DFT results

GW (G0W0 from r2SCAN) run on Zn4SeS3 (space group R3m) finished: calculated VBM–CBM gap = 3.10 eV
r²SCAN run on ScPtGe (space group P6₃mc, No. 186) finished: real part of the dielectric function at 633 nm = 14, imaginary part of the relative permittivity at 633 nm = 12
r²SCAN run on D022 titanium trialuminide finished: average Bader volume of Ti = 12.2 Å³, average Bader volume of Al = 16.8 Å³
r2SCAN+U run on RbPb₂NpBr₈ (space group P2/m, No. 10) finished: mean atoms-in-molecules (AIM) charge on Rb = 0.85 e, mean atoms-in-molecules (AIM) charge on Pb = 1.25 e, mean atoms-in-molecules (AIM) charge on Np = 2.01 e, mean atoms-in-molecules (AIM) charge on Br = -0.67 e
r²SCAN run on CaCuSi (space group P63/mmc) finished: compression modulus = 69 GPa
r²SCAN run on LaPtGaSi (space group Cmcm, No. 63) finished: real part of the dielectric function at 633 nm = -1.7, imaginary part of the relative permittivity at 633 nm = 16
r²SCAN run on HfTi₃CN₃ (space group Pm-3m, No. 221) finished: electric field gradient Vzz at N = -1.41 ×10²¹ V/m², N-site field-gradient asymmetry parameter = 0.00, N NQCC (absolute value) = 0.695 MHz, highest N NQR frequency = 0.521 MHz
r²SCAN run on HgRhPuO₆ (space group P-31c, No. 163) finished: average Bader volume of Hg = 17.8 Å³, average Bader volume of Rh = 11.4 Å³, average Bader volume of Pu = 13.3 Å³, average Bader volume of O = 12.9 Å³